Task: estimate the r2SCAN on HSE06 geometries result for Si on In's site next to interstitial O in bixbyite In2O3 (Ia-3) (charge 0, spin 1/2, on the In site with 6 O at a mean 2.19 Å, about C1 symmetry, nucleus: In with 6 O at 2.09 to 2.29 Å, 2.25 Å from the atom with the most spin) (remark: this charge is never the stable one).
Answer: quadrupole coupling eQVzz/h of ¹¹⁵In -157 MHz and net spin on the atom (in its Voronoi cell) -0.006 electrons

Q: What does PBEsol on HSE06 geometries give for antisite zinc on the indium sublattice in InGaZnO4 (IGZO) (P2/m) (Ga and Zn ordered in rows, charge +1, spin 1, on the In site with 6 O at a mean 2.19 Å, about Cs symmetry, nucleus: In with 6 O at 2.14 to 2.22 Å, 2.19 Å from the atom with the most spin, mean of 2 alike)?
A: The quadrupole coupling eQVzz/h of ¹¹⁵In is 186 MHz and the net spin on the atom (in its Voronoi cell) is -0.003 electrons.